First-principles data

formula  symmetry  functional  remark  heat of formation [eV atom⁻¹]
Sr4PdAg3  R-3m  optB86b-vdW  doubtful: it includes the strain energy of another functional's geometry  -0.4